{"compound": "VCoSi", "space_group": "Pnma", "system": "+5.4% shear strain between [100] and [010]", "method": "SevenNet-l3i5 (machine-learned potential)", "strain energy per atom [meV atom⁻¹]": 11.22, "shearing stress [GPa]": 5.508}
{"compound": "Ru3Co3Ni", "space_group": "I4mm", "system": "(001)-plane biaxial strain: -3%", "method": "r²SCAN", "remark": "doubtful", "strain energy per atom [meV atom⁻¹]": 16.61, "direction-averaged in-plane stress σ_ip (positive for tension) [GPa]": -8.364}
{"compound": "gray selenium", "system": "[11-20] axis strained uniaxially by +3%", "method": "vdW-DF2", "strain energy per atom [meV atom⁻¹]": 0.870, "uniaxial stress (tension positive) [GPa]": 0.315}
{"compound": "C24H16F4I2N2", "space_group": "P-1", "system": "+2.4% uniaxial deformation along [010], cell otherwise fixed", "method": "PET-OMat-S+D3(BJ) (machine-learned potential)", "strain energy per atom [meV atom⁻¹]": 0.412, "uniaxial stress (tension positive) [GPa]": 0.377}
{"compound": "ordered Ga0.625Al0.375Te0.125Se0.875", "space_group": "P3m1", "system": "(0001)-plane biaxial strain: -2.25%", "method": "PET-OMat-S+D3(BJ) (machine-learned potential)", "strain energy per atom [meV atom⁻¹]": 8.873, "direction-averaged in-plane stress σ_ip (positive for tension) [GPa]": -2.610}
{"compound": "rock-salt CdTe", "space_group": "Fm-3m", "system": "+1.5% biaxial strain in the (110) plane, other dimensions held", "method": "MACE-MPA-0 (machine-learned potential)", "strain energy per atom [meV atom⁻¹]": 3.879, "direction-averaged in-plane stress σ_ip (positive for tension) [GPa]": 1.375}
{"compound": "cubic scandium fluoride", "system": "[110] axis strained uniaxially by -1%", "method": "GGA-PBEsol", "strain energy per atom [meV atom⁻¹]": 0.408, "uniaxial stress (tension positive) [GPa]": -0.631}
{"compound": "ScZnGaO4", "space_group": "R3m", "system": "(0001)-plane biaxial strain: -1.2%", "method": "PET-OMAD-S+D3(BJ) (machine-learned potential)", "strain energy per atom [meV atom⁻¹]": 3.182, "direction-averaged in-plane stress σ_ip (positive for tension) [GPa]": -3.900}
{"compound": "Ti4NiRh", "space_group": "P4/mmm", "system": "(001)-plane biaxial strain: -1%", "method": "PET-OMAD-S (machine-learned potential)", "strain energy per atom [meV atom⁻¹]": 1.803, "direction-averaged in-plane stress σ_ip (positive for tension) [GPa]": -1.939}
{"compound": "W4Ni", "space_group": "I4/m", "system": "-2% biaxial strain in the (001) plane", "method": "MEAM (force field)", "remark": "doubtful: it relaxed to a cell whose proportions differ from the given one's by over 8%", "strain energy per atom [meV atom⁻¹]": 17.45, "direction-averaged in-plane stress σ_ip (positive for tension) [GPa]": -9.821}
{"compound": "Zr4Pt4SnGeSi2", "space_group": "Pm", "system": "+2.4% uniaxial strain along [001]", "method": "PET-OMAD-S (machine-learned potential)", "strain energy per atom [meV atom⁻¹]": 5.628, "uniaxial stress (tension positive) [GPa]": 3.871}
{"compound": "anti-ReO3 copper nitride", "system": "+5.4% shear, axes [001] and [110]", "method": "DFT-LDA", "strain energy per atom [meV atom⁻¹]": 2.259, "shearing stress [GPa]": 1.022}
{"compound": "ordered Ba3Si0.5Ge0.5O", "space_group": "I-42m", "system": "+3% uniaxial deformation along [110], cell otherwise fixed", "method": "r²SCAN", "strain energy per atom [meV atom⁻¹]": 5.136, "uniaxial stress (tension positive) [GPa]": 1.893}
{"compound": "WS3", "space_group": "Pm-3m", "system": "+0.5% uniaxial strain along [111]", "method": "r²SCAN", "remark": "doubtful: the k-mesh, or the interpolation on it, may be too coarse", "strain energy per atom [meV atom⁻¹]": 0.147, "uniaxial stress (tension positive) [GPa]": 0.387}
{"compound": "IrCo3Ni", "space_group": "Imm2", "system": "+1% biaxial strain in the (010) plane", "method": "PET-OMat-S (machine-learned potential)", "strain energy per atom [meV atom⁻¹]": 1.843, "direction-averaged in-plane stress σ_ip (positive for tension) [GPa]": 2.468}
{"compound": "ordered Cd0.6Hg0.4Se0.4Te0.6", "space_group": "Cm", "system": "(001)-plane biaxial strain: +1.6%", "method": "r²SCAN", "strain energy per atom [meV atom⁻¹]": 3.606, "direction-averaged in-plane stress σ_ip (positive for tension) [GPa]": 1.170}
{"compound": "PbGeTe6", "space_group": "P4/mmm", "system": "+2.4% biaxial strain in the (110) plane", "method": "r2SCAN+rVV10", "remark": "doubtful", "strain energy per atom [meV atom⁻¹]": 5.600}
{"compound": "W2CoAl3", "space_group": "R-3m", "system": "(0001)-plane biaxial strain: +3%, cell clamped out of plane", "method": "PET-OMAD-S (machine-learned potential)", "strain energy per atom [meV atom⁻¹]": 34.36, "direction-averaged in-plane stress σ_ip (positive for tension) [GPa]": 13.73}
{"compound": "CoFe", "space_group": "Cmme", "system": "+3.38% shear, axes [010] and [100]", "method": "EAM (force field)", "strain energy per atom [meV atom⁻¹]": 5.224, "shearing stress [GPa]": 4.358}
{"compound": "GaSCl", "space_group": "Amm2", "system": "-0.75% biaxial strain in the (001) plane", "method": "PET-OMAD-S+D3(BJ) (machine-learned potential)", "remark": "doubtful: it relaxed to a cell whose proportions differ from the given one's by over 8%", "strain energy per atom [meV atom⁻¹]": 0.683, "direction-averaged in-plane stress σ_ip (positive for tension) [GPa]": -0.635}
{"compound": "stannite Cu2HgSnSe4", "space_group": "I-42m", "system": "(001)-plane biaxial strain: +2.4%", "method": "r²SCAN", "strain energy per atom [meV atom⁻¹]": 4.891, "direction-averaged in-plane stress σ_ip (positive for tension) [GPa]": 1.349}
{"compound": "SiSe2", "space_group": "P-3m1", "system": "-2% uniaxial strain along [11-20]", "method": "MACE-MPA-0+D3(BJ) (machine-learned potential)", "strain energy per atom [meV atom⁻¹]": 3.515, "uniaxial stress (tension positive) [GPa]": -2.748}
{"compound": "thoreaulite (Ta2SnO6)", "system": "(010)-plane biaxial strain: -4.5%, cell clamped out of plane", "method": "PET-OMAD-S (machine-learned potential)", "strain energy per atom [meV atom⁻¹]": 44.51, "direction-averaged in-plane stress σ_ip (positive for tension) [GPa]": -13.33}
{"compound": "BaLa2O4", "space_group": "Cmcm", "system": "[100] axis strained uniaxially by +0.75%", "method": "PET-MAD-S 1.6 (machine-learned potential)", "strain energy per atom [meV atom⁻¹]": 0.541, "uniaxial stress (tension positive) [GPa]": 1.206}
{"compound": "Ti3Te4", "space_group": "R-3", "system": "(0001)-plane biaxial strain: +2%", "method": "HSE", "strain energy per atom [meV atom⁻¹]": 2.511, "direction-averaged in-plane stress σ_ip (positive for tension) [GPa]": 0.914}
{"compound": "MoWCo4Ni2", "space_group": "Cmmm", "system": "-1.2% biaxial strain in the (010) plane", "method": "MACE-MPA-0 (machine-learned potential)", "strain energy per atom [meV atom⁻¹]": 5.228, "direction-averaged in-plane stress σ_ip (positive for tension) [GPa]": -6.198}
{"compound": "Sc5CoGa4", "space_group": "P4/mmm", "system": "(001)-plane biaxial strain: -2%", "method": "GGA-PBEsol", "remark": "doubtful", "strain energy per atom [meV atom⁻¹]": 2.889}
{"compound": "B2 iron monosilicide", "system": "(111)-plane biaxial strain: +1%", "method": "PET-MAD-S 1.6 (machine-learned potential)", "strain energy per atom [meV atom⁻¹]": 3.095, "direction-averaged in-plane stress σ_ip (positive for tension) [GPa]": 4.819}
{"compound": "In2Al4P5Sb", "space_group": "P3m1", "system": "(10-10)-plane biaxial strain: +1.5%, cell clamped out of plane", "method": "GGA-PBEsol", "strain energy per atom [meV atom⁻¹]": 5.232, "direction-averaged in-plane stress σ_ip (positive for tension) [GPa]": 2.468}
{"compound": "Mo3RuCN", "space_group": "Imm2", "system": "[100] axis strained uniaxially by -1%", "method": "GGA-PBEsol", "strain energy per atom [meV atom⁻¹]": 2.079, "uniaxial stress (tension positive) [GPa]": -5.399}
{"compound": "PbSi5", "space_group": "Fmm2", "system": "[100] axis strained uniaxially by -1%", "method": "SevenNet-0 (machine-learned potential)", "strain energy per atom [meV atom⁻¹]": 0.502, "uniaxial stress (tension positive) [GPa]": -0.628}
{"compound": "AuIn2SnBi", "space_group": "P3m1", "system": "(0001)-plane biaxial strain: +3%", "method": "r²SCAN", "remark": "doubtful", "strain energy per atom [meV atom⁻¹]": 7.866}